Simulation summary

With PET-OMat-S+D3(BJ) (machine-learned potential), we obtain for a sheet of PTeAsSe2 (Cm, no. 8) (1 layer) a cleavage energy of 0.52 J m-2.
With DFT (LDA), we obtain for a sheet of Ni2Cl3Br (C2/m) (2 layers) a cleavage energy of 0.16 J m-2.
Calculations on a sheet of InSbSeTe2 (R3m, no. 160) (2 layers) with PET-MAD-S 1.6+D3(BJ) (machine-learned potential) yield a cleavage energy of 0.40 J m-2.
With MACE-MPA-0+D3(BJ) (machine-learned potential), we obtain for a sheet of MoSeTe (P6_3mc, no. 186) (2 layers) a cleavage energy of 0.61 J m-2.
With PBE+D3(BJ), we obtain for a sheet of HfS3 (P2_1/m, no. 11) (2 layers) a cleavage energy of 0.41 J m-2.
With r2SCAN+D3(BJ), we obtain for a sheet of SnO (Pmn21) (2 layers) a cleavage energy of 0.35 J m-2.
With rev-vdW-DF2, we obtain for a sheet of Sn3Ge5S4Se4 (Pm, no. 6) (2 layers) a cleavage energy of 0.51 J m-2.
With PET-OMAD-S+D3(BJ) (machine-learned potential), we obtain for a sheet of BiSbS3 (C2/m) (1 layer) a cleavage energy of 0.55 J m-2.